Calculated properties

crystal  symmetry  system  functional  result
hexagonal titanium  No. 191  +1% uniaxial strain along [11-20]  DFT (LDA)  average DOS within approximately ±0.2 eV of the Fermi level 1.038 states/eV per atom; mean Fermi velocity ⟨v_F⟩ 2.161 10⁵ m/s
hexagonal WMoN2I2  No. 187  -  vdW-DF-cx  average DOS within approximately ±0.2 eV of the Fermi level 0.418 states/eV per atom
tetragonal Hf2CoPt3Si4  No. 115  +4.5% biaxial strain in the (001) plane  DFT-PBE  average DOS within approximately ±0.2 eV of the Fermi level 0.525 states/eV per atom; spin polarisation of the electronic states near the Fermi level -8.67 %; largest on-site spin moment 0.943 Bohr magnetons; energy difference ΔE with respect to the unstrained lattice 26.38 meV per atom; avg. in-plane stress (+ = tension) 5.904 GPa
hexagonal tantalum nitride  No. 187  on the lattice of WN  DFT-PBE  average DOS within approximately ±0.2 eV of the Fermi level 0.031 states/eV per atom